With DFT (r2SCAN), we obtain for Pt10SnGe (P-1) (remark: without LO-TO splitting) a highest zone-center phonon of 195 cm-1.
Calculations on ordered Ga2SeTe0.5S1.5 (P1, #1) with DFT (r2SCAN) yield an electron effective mass of 0.23 m_e.
Calculations on As1 Nb1 Ru1 (F-43m, #216) with DFT (LDA) (remark: doubtful: the gap is so narrow that the bands may be inverted) yield an electron effective mass of 0.27 m_e.
With MACE-MPA-0 (machine-learned potential), we obtain for Pt2 Ta5 Zr1 (P-4m2, #115) an elastic constant C44 of 68.84 GPa, a Poisson's ratio (Hill average) of 0.342, a longitudinal speed of sound in a polycrystal of 4.692 km/s, a transverse speed of sound in a polycrystal of 2.302 km/s and an elastic Debye temperature of 296.2 K.
Calculations on LaRhAsF (P4/nmm) with hybrid DFT (HSE06) yield a calculated band gap of 0.00 eV.
With MS-PBEl, we obtain for Al2 S1 Te2 (I41md, #109) an electron effective mass of 0.44 m_e.
Calculations on InGeSb (P213) with PET-OMAD-S (machine-learned potential) (remark: without LO-TO splitting) yield a highest zone-center phonon of 170 cm-1.
Calculations on hexagonal Pd2Ge (P-62m, #189) with rSCAN yield a formation energy of -0.53 eV/atom.
With DFT (PBEsol), we obtain for Cs2 F6 Na1 Zn1 (Fm-3m, #225) (remark: without LO-TO splitting) a highest zone-center phonon of 400 cm-1.
With DFT (LDA), we obtain for ordered MgBr0.5I1.5 (Pm, #6) (under uniaxial strain of +3% in the [010] direction, other dimensions fixed) (remark: without LO-TO splitting) a highest zone-center phonon of 270 cm-1.
Calculations on TeSe3O (P1) (-2% biaxial strain in the (010) plane) with DFT (PBEsol) yield a calculated band gap of 1.02 eV.
Calculations on Re4S4Te3Se (R3m) with hybrid DFT (HSE06) yield an energy of mixing from ReSTe and ReSSe in the F-43m structure of 10.72 meV/atom.